First-principles data

According to r2SCAN+rVV10, the reaction RuCpEt(CO)2 → C9H9O2Ru* + H* (by C-H scission; RuCpEt(CO)2 = dicarbonyl(cyclopentadienyl)(ethyl)ruthenium) on pristine Cu(111) (0.88 nm² cell) (remark: not checked against measurements) has a reaction energy (from the separated reactants to the adsorbed products) of -0.78 eV. At the optB88-vdW//rev-vdW-DF2 level, the surface step CH3C(C)C(C)CH* + O* → CH2C(C)C(C)CH* + OH* on the (10-11) face of ruthenium (remark: not checked against measurements) shows a reaction energy (each species adsorbed separately) of 0.40 eV. According to rev-vdW-DF2 on r2SCAN+rVV10 geometries, the reaction Si-CH3 + HCl → Si-Cl + CH4 of one molecule with one Si-CH3 bond in Si30C10O55H30 supercell representing OSG (SiCOH) with 1 terminal methyl per 3 Si (at one 1.83 Å bond picked as typical, with the attacked Si bonded to 3 O and 1 C, and the leaving C to 3 H and 1 Si at angles of 109°, 111° and 112° to the bond) (remark: the same calculation in r2SCAN+rVV10 missed its lab check on reaction energies; the glass is a bond-switching model) has a reaction energy (from the free gas and the empty glass, with the by-product removed to the gas, negative if favourable) of -0.94 eV. At the r2SCAN+rVV10//rev-vdW-DF2 level, the elementary step CH3NCH2* → CH3NCH* + H* on β-Mo2N(001) (Mo/N termination) (remark: not checked against measurements) shows a reaction energy (each species adsorbed separately) of -0.01 eV.